DFT results

crystal, symmetry, system, method, remark, result
the reaction SiH3CH3* → SiH2CH3* + H* on Si-terminated C49-TiSi2(021) (axes a < c < b), -, -, rev-vdW-DF2, not checked against measurements, reaction energy (each species adsorbed separately) -1.14 eV
RuCl2 + F⁺ + 2e⁻ channel in the electron ionization of gas-phase RuFCl2, -, -, r2SCAN-D4//ωB97X-D3(BJ), not checked against measurements, thermochemical threshold energy at 0 K 21.22 eV
amorphous In-Ga-Zn-O (In:Ga:Zn = 4:2:3), -, "In atom (neighbours O at 2.05, 2.11, 2.11, 2.19 and 2.55 Å; nearest metal Zn at 3.05 Å; 4.22 Å from the defect) at an O vacancy (charge +1; the missing O was bonded to 1 In, 1 Ga and 1 Zn; nearest metals Ga at 1.7 Å, Zn at 1.9 Å, In at 2.1 Å, In at 3.2 Å and Ga at 3.3 Å)", r2SCAN, not checked against measurements; a learned potential made the glass; this method's Ga and In couplings were 30 to 70% too small in two measured radicals; the isotropic part lacks core polarization; this form is never the stable one in HSE06, isotropic ¹¹⁵In hyperfine coupling 48.2 MHz; principal ¹¹⁵In hyperfine value (smallest in size) 46.7 MHz; principal ¹¹⁵In hyperfine value (middle in size) 47.4 MHz; principal ¹¹⁵In hyperfine value (largest in size) 50.6 MHz
single Mn atom on free-standing graphene with a six-atom vacancy (one ring removed) whose 6 edge atoms are substituted by N, -, where it lands, r2SCAN+rVV10, -, Bader charge of Mn 1.41 e; shortest Mn-N distance 2.13 Å
amorphous-phase InGaZnO4, -, "In atom (bonded to 6 O; 3.61 Å from the defect) at interstitial H (charge +1; as a hydroxyl; nearest metals Ga at 2.6 Å, In at 2.6 Å, Zn at 2.6 Å, Zn at 2.9 Å and Ga at 3.2 Å)", LAK on r2SCAN geometries, "such values missed their lab check, which had only other elements; a learned potential made the glass; includes a lasting rearrangement of the glass", quadrupole coupling C_Q of ¹¹⁵In -171 MHz
cubic nickel monoaluminide, Pm-3m, "suspended 1.71 nm diameter [100]-oriented nanowire, 56 atoms per repeat, as Al28Ni28", r2SCAN, this method missed its lab check on elements' work functions, work function 4.54 eV
(0001) face of 4H-SiC with one hydrogen atom bonded to every surface silicon atom, -, "etch step (*C)3SiH + OH(g) → (*C)3Si• + H2O(g) (OH• taking H), 0.98 nm² cell", rev-vdW-DF2//r2SCAN+rVV10, r2SCAN+rVV10 missed its lab check on barriers; a lower path may exist; no saddle was found; on the hexagonally stacked one of this polytype's two terraces; semilocal DFT tends to lower or remove radicals' barriers, "overall barrier (largest rise from any state to a later one, desorption included) 0.16 eV"
β-trisilicon tetranitride, P6_3/m, "H at an interstitial site, charge -1, no free-carrier scattering, 1e20 defects/cm³", PBEsol (partly with r2SCAN force constants) + T-matrix and Boltzmann transport, the same calculation in r2SCAN missed its lab check on dopants that give free carriers; the defect's scattering is probably a little low; this method makes the pure crystal's conductivity far too high, lattice thermal conductivity at 300 K (perpendicular to c) 83.6 W/(m K); lattice thermal conductivity at 300 K (along c) 169 W/(m K)
reaction N2* → 2 N* on Ni/Si-terminated NiSi(010) (axes b < a < c), -, -, rev-vdW-DF2, this method missed its lab check; a much lower path may exist, activation barrier from the adsorbed reactant 1.57 eV; energy of the transition state relative to the gas-phase reactant 1.22 eV
vitreous As2Se3, -, "reaction As-As + H2O → As-OH + H-As of one molecule with one As-As bond, at one 2.48 Å bond picked as typical, with the attacked As bonded to 2 Se and 1 As, and the leaving As to 2 Se and 1 As at angles of 87° and 88° to the bond", r2SCAN on r2SCAN+rVV10 geometries, not checked against measurements; a learned potential made the glass, energy of the molecule beside the bond before it reacts (relative to the free gas and the empty glass) -0.27 eV
wz-GaN with a cation-site Lu concentration of 33.3%, -, "(0001) film at +1% biaxial strain, one quasi-random Ga32Lu16N48 cell", r2SCAN+rVV10, -, volume per cation site 25.92 Å³; c/a ratio 1.535; mean internal parameter u 0.3924; mean in-plane stress (positive if tensile) 2.6 GPa
vitreous Al2SiO5, -, one triplet O2 molecule, PBE0-D3(BJ) on r2SCAN+rVV10 geometries, not checked against measurements; a learned potential made the glass; the search can miss sites where the gas takes an electron or reacts, "barrier to permeation (highest point of the easiest path through the glass, relative to the free gas, median over 5 cells) 2.60 eV"
polar o-Hf0.5Zr0.5O2 with 6.25% of the cations replaced by Sc and 1.56% of the O sites left vacant as compensation, -, "(001) film at +2% biaxial strain, one quasi-random Hf15Zr15Sc2O63 cell, uniform polarization reversal with the polar and spacer layers swapping roles", r2SCAN, the same calculation in r2SCAN+rVV10 missed its lab check; real films switch at far lower fields, intrinsic coercive field from the path's steepest slope (forward) 27.9 MV/cm; intrinsic coercive field from the path's steepest slope (backward) 24.6 MV/cm
a free-standing (0001) film of 6 cation layers cut from layered hexagonal (P63/mmc) GaN, -, "indexed on a 3.3 × 3.3 × 4.7 Å cell, bare", PBEsol on r2SCAN+rVV10 geometries, not checked against measurements, surface energy (mean of both faces) 0.40 J/m2; energy relative to the bulk wurtzite (P63mc) phase 549.6 meV per cation; energy of the crystal that it was cut from relative to the bulk wurtzite (P63mc) phase 470.8 meV per cation; magnitude of the difference between its faces' vacuum levels 0.01 eV
amorphous SiO2 with 4.1 OH per nm², -, "C atom (in a molecule with no bond to the surface; bonded to 3 C and Ru; one of 3 alike) of intact adsorbed (2,4-dimethylpentadienyl)(ethylcyclopentadienyl)ruthenium, coverage 0.69 per nm²", r2SCAN ΔSCF on r2SCAN+rVV10 geometries, "its lab check passed, but had no case like this; one small patch, and a learned potential made the glass; the surface is metastable, as it has a lower form", "core-level C 1s binding energy (from the vacuum level of the adsorbate-free surface, calibrated to one measured line) 290.39 eV"
aluminum-doped tetragonal HfO2 (space group P42/nmc) with Al on 6.25% of its cation sites and compensating vacancies on 1.56% of its O sites, -, "clamped to the polar phase's (111) plane at -1% biaxial strain, in its own lowest orientation, one quasi-random Hf30Al2O63 cell", r2SCAN, "the same calculation in r2SCAN+rVV10 missed its lab check; the tetragonal cell is distorted, and is tetragonal only on average", "mean static permittivity (at fixed strain) 26.9; static permittivity normal to the film (at fixed strain, with its fourfold axis at about 55° to the film's normal) 28.0; lowest principal static permittivity (at fixed strain) 19.8; middle principal static permittivity (at fixed strain) 27.5; highest principal static permittivity (at fixed strain) 33.3"
reaction SiIN(C(CH3)(NCH3))(CH3)* → SiN(C(CH3)(NCH3))(CH3)* + I* on Sc/Si-terminated ScSi(010) (axes c < a < b), -, -, optB88-vdW//rev-vdW-DF2, not checked against measurements; the program warned about an electronic state, reaction energy (each species adsorbed separately) -1.27 eV
interfacial B in the Ir(111)/Ti-TiN(111) coincidence interface (Ti-terminated TiN), -, "one solute atom per 1.02 nm², matched at 16:13 surface cells, rotated by 13.9°, TiN strained by 0.8% and 0.8%", PBEsol, "the same calculation in r2SCAN missed its lab check; an idealized interface, with no sites tried inside the TiN; the conductor would break within itself first", Rice-Wang change in the work of separation per solute atom (negative if embrittling) (solute on the TiN fracture surface) 0.83 eV
gas-phase ion-pair formation e⁻ + Mo(cod) → Mo⁻ + cod⁺ + e⁻, -, "cod: 1,5-cyclooctadiene", PBE0-D3(BJ)//ωB97X-D3(BJ), not checked against measurements, thermochemical threshold energy at 0 K 9.76 eV
the gas-phase dissociative ionization e⁻ + CH2FO → HCOF + H⁺ + 2 e⁻, -, parent molecule: fluoromethoxy radical, CCSD(T)//ωB97X-D3(BJ), not checked against measurements, thermochemical threshold energy at 0 K 13.96 eV
an isolated pair of neutral Rb and Cs atoms, -, lowest electronic state found, scalar-relativistic r2SCAN, -, highest occupied orbital energy (2.4 Å apart) -2.58 eV; highest occupied orbital energy (2.6 Å apart) -2.58 eV; highest occupied orbital energy (2.8 Å apart) -2.57 eV; highest occupied orbital energy (3 Å apart) -2.56 eV; highest occupied orbital energy (3.25 Å apart) -2.54 eV; highest occupied orbital energy (3.5 Å apart) -2.49 eV
amorphous In-Ga-Zn oxide (In:Ga:Zn = 1:1:4), -, "O atom (bonded to 1 In and 3 Zn at 1.97 to 2.42 Å), defect-free, quenched sample 1", HSE06 on r2SCAN geometries, such values missed their lab check; a learned potential made the glass, quadrupole coupling C_Q of ¹⁷O -2.69 MHz
monoclinic HfO2, P21/c, "vacancy of Hf next to interstitial H, in its lowest form at each charge", DD-r2SCAN, not checked against measurements, "relaxation volume (charge -3, Fermi level at the valence band top) 8.7 Å³; relaxation volume (charge -3, Fermi level at the conduction band bottom) 5.0 Å³; slope of the formation energy with tensile biaxial strain in the (001) plane (charge -3, Fermi level at the valence band top) -153 meV/%; slope of the formation energy with tensile strain under uniaxial stress along [100] (charge -3, Fermi level at the valence band top) -170 meV/%"
"Mn–Ag pair (neutral atoms, isolated)", -, "lowest electronic state found, relative to the separate atoms", scalar-relativistic PBE0, not checked against measurements, interaction energy (0.6 Å apart) 1024.3 eV; interaction energy (0.7 Å apart) 565.2 eV; interaction energy (0.8 Å apart) 329.8 eV; interaction energy (0.9 Å apart) 201.8 eV; interaction energy (1 Å apart) 127.7 eV; interaction energy (1.1 Å apart) 82.96 eV